amorphous TiO₂ with 4.1×10¹⁴ OH/cm², reaction O-H* + Ru(EtCp)(dmpd) → O-Ru(dmpd)* + EtCpH (Ru(EtCp)(dmpd) = (2,4-dimethylpentadienyl)(ethylcyclopentadienyl)ruthenium), 1.46 nm² supercell, gas pressure 10 Pa | transition-state theory on optB88-vdW//r2SCAN+rVV10 (remark: r2SCAN+rVV10 missed its lab check on sticking probabilities; one patch of a glass that a learned potential made) | decadic logarithm of the rate coefficient in s⁻¹ for reaction out of the adsorbed state at 250 °C: -2.1
amorphous Al2O3 with 7.2 OH per nm², carrying the product of O-H* + MoO2Br2 → O-MoO2Br* + HBr, reaction MoO2Br* + H2 → MoHOBr(OH)*, 1.11 nm² cell, gas at 10 Pa | transition-state theory on optB88-vdW//r2SCAN+rVV10 (remark: not checked against measurements; one patch of a glass that a learned potential made; the slab has a lower form; with estimated vibrations) | decadic logarithm of the rate coefficient in s⁻¹ for reaction out of the adsorbed state at 250 °C: -6.0
disordered RuO₂ layer on Ru(0001), with 3.8 OH per nm² (a model of ruthenium's native oxide), reaction Hf(NMe2)4 → C8H23HfN4* + H* (by C-H scission; Hf(NMe2)4 = tetrakis(dimethylamido)hafnium) at a full inhibitor layer of bis(dimethylamino)dimethylsilane (bound by SiMe2(NMe2)2 + H* → SiC4H12N* + C2H7N; 1.9 per nm²), 1.57 nm² supercell, gas pressure 10 Pa | transition-state theory on rev-vdW-DF2//r2SCAN+rVV10 (remark: not checked against measurements; its electronic state is in doubt; one patch of a glass that a learned potential made; with estimated vibrations) | decadic logarithm of the rate coefficient in s⁻¹ for reaction out of the adsorbed state at 250 °C: 3.8
amorphous Si₃N₄ functionalized with fluorine at 4.3 atoms/nm² and NH at 4.3 groups/nm², reaction Hf(MeCp)2Me(OMe) → Hf(MeCp)2(OMe)* + Me* (opening one of the surface's Si-N bonds; Hf(MeCp)2Me(OMe) = methoxo(methyl)bis(methylcyclopentadienyl)hafnium), 1.16 nm² supercell, gas pressure 10 Pa | transition-state theory on HSE06-D3(BJ)//r2SCAN+rVV10 (remark: r2SCAN+rVV10 missed its lab check on sticking probabilities; its edge-sharing tetrahedra may be unusually reactive; one patch of a glass that a learned potential made; the saddle may be that of another motion; the slab has a lower form; with estimated vibrations) | decadic logarithm of the rate coefficient in s⁻¹ for reaction out of the adsorbed state at 250 °C: -1.9
amorphous HfO2 with 6.7 OH per nm², reaction O-H* + HfCl4 → O-HfCl3* + HCl at a full inhibitor layer of isopropanol (bound by iPrOH + OH* → C3H7O* + H2O; 5.0 per nm²), 1.19 nm² cell, gas at 10 Pa | transition-state theory on rev-vdW-DF2//r2SCAN+rVV10 (remark: not checked against measurements; from a constrained structure, not a true saddle; one patch of a glass that a learned potential made; with estimated vibrations) | decadic logarithm of the rate coefficient in s⁻¹ for reaction out of the adsorbed state at 250 °C: -11.1
bare molybdenum(110), reaction [C4H9S]* + Al(iBu)3 → iBu* + [C4H9S]Al(iBu)2 (Al(iBu)3 = triisobutylaluminium) at a full inhibitor layer of butanethiol (bound by BuSH → C4H9S* + ½ H2; 5.9 per nm²), 1.54 nm² supercell, gas pressure 10 Pa | transition-state theory on rev-vdW-DF2//r2SCAN+rVV10 (remark: not checked against measurements; an inhibitor lifts off the surface, over an unknown barrier; from a constrained structure, not a true saddle; with estimated vibrations) | decadic logarithm of the rate coefficient in s⁻¹ for reaction out of the adsorbed state at 250 °C: -48.6
bare Ru(0001), reaction [C2H5O]* + HfCl4 → Cl* + [C2H5O]HfCl3 at a full inhibitor layer of ethanol (bound by EtOH → C2H5O* + ½ H2; 5.7 per nm²), 1.57 nm² cell, gas at 10 Pa | transition-state theory on optB88-vdW//r2SCAN+rVV10 (remark: not checked against measurements; a lower path may exist; from a constrained structure, not a true saddle; the top may be a constrained point on the way into the layer; with estimated vibrations) | decadic logarithm of the rate coefficient in s⁻¹ for reaction out of the adsorbed state at 250 °C: 9.2
H-passivated Si(100)-2×1 with each dimer atom bonded to one H, reaction Hf(MeCp)2Me(OMe) → Hf(MeCp)2(OMe)* + Me* (opening one of the surface's Si-Si bonds; Hf(MeCp)2Me(OMe) = methoxo(methyl)bis(methylcyclopentadienyl)hafnium), 1.18 nm² supercell, gas pressure 10 Pa | transition-state theory on ωB97M-V//r2SCAN+rVV10 (remark: r2SCAN+rVV10 missed its lab check on sticking probabilities; from a constrained structure, not a true saddle; with estimated vibrations) | decadic logarithm of the rate coefficient in s⁻¹ for reaction out of the adsorbed state at 250 °C: -3.5
amorphous InGaZnO₄ with 6.9×10¹⁴ OH/cm², reaction [C6H5N]H* + Ru(EtCp)2 → [C6H5N]Ru(EtCp)* + EtCpH (Ru(EtCp)2 = bis(ethylcyclopentadienyl)ruthenium) at a full inhibitor layer of aniline (bound by aniline + OH* → C6H6N* + H2O; 4.3 per nm²), less one molecule per cell,, 1.16 nm² supercell, gas pressure 10 Pa | transition-state theory on rev-vdW-DF2//r2SCAN+rVV10 (remark: not checked against measurements; a higher saddle may lie on the way; crowded by its periodic images; one patch of a glass that a learned potential made; the slab has a lower form; with estimated vibrations) | decadic logarithm of the rate coefficient in s⁻¹ for reaction out of the adsorbed state at 250 °C: -26.1
amorphous SiO₂ with 4.1×10¹⁴ OH/cm², reaction O-[C3H9Si]* + Mn(iPr-amd)2 → O-Mn(iPr-amd)* + [C3H9Si]iPr-amd (Mn(iPr-amd)2 = bis(N,N'-diisopropylacetamidinato)manganese) at a full inhibitor layer of (dimethylamino)trimethylsilane (bound by SiMe3(NMe2) + H* → SiC3H9* + C2H7N; 2.8 per nm²), less one molecule per cell,, 1.45 nm² supercell, gas pressure 10 Pa | transition-state theory on rev-vdW-DF2//r2SCAN+rVV10 (remark: not checked against measurements; a higher saddle may lie on the way; an unconfirmed saddle; crowded by its periodic images; one patch of a glass that a learned potential made; the slab has a lower form; with estimated vibrations) | decadic logarithm of the rate coefficient in s⁻¹ for reaction out of the adsorbed state at 250 °C: -19.2
amorphous MoO₃, OH coverage 4.1 nm⁻² (native MoOx model), reaction Ru(EtCp)2 → C14H17Ru* + H* (by C-H scission; Ru(EtCp)2 = bis(ethylcyclopentadienyl)ruthenium) at a full inhibitor layer of pyridine (bound by pyridine → C5H4N* + H*; 2.0 per nm²), 1.46 nm² supercell, gas pressure 10 Pa | transition-state theory on HSE06-D3(BJ)//r2SCAN+rVV10 (remark: not checked against measurements; a higher saddle may lie on the way; a structure isn't fully relaxed; from a constrained structure, not a true saddle; its electronic state is in doubt; one patch of a glass that a learned potential made; with estimated vibrations) | decadic logarithm of the rate coefficient in s⁻¹ for reaction out of the adsorbed state at 250 °C: -20.3
bare TiN(100) slab, reaction RuCpEt(CO)2 → Ru(C5H5)Et(CO)* + CO* (RuCpEt(CO)2 = dicarbonyl(cyclopentadienyl)(ethyl)ruthenium) at a full inhibitor layer of bis(dimethylamino)dimethylsilane (bound by SiMe2(NMe2)2 → SiC4H12N* + C2H6N*; 1.1 per nm²), less one molecule per cell,, 1.78 nm² supercell, gas pressure 10 Pa | transition-state theory on optB88-vdW//r2SCAN+rVV10 (remark: not checked against measurements; an unconfirmed saddle; other bonds change too; with estimated vibrations) | decadic logarithm of the rate coefficient in s⁻¹ for reaction out of the adsorbed state at 250 °C: 8.3